r2SCAN+rVV10 gives the reaction O-SiH(NMe2)2* + H2O → O-SiH(NMe2)(OH)* + HNMe2 (co-reactant's ligand exchange; following O-H* + SiH(NMe2)3 → O-SiH(NMe2)2* + HNMe2; the grafted Si is bonded to one O of the surface) on amorphous SiO2 with 4.1 OH per nm² (1.45 nm² cell) (remark: one patch of a glass that a learned potential made) a bond distance of the new Si-O bond in the product state of 1.65 Å and a bond distance of the new H-O bond in the product state of 0.98 Å.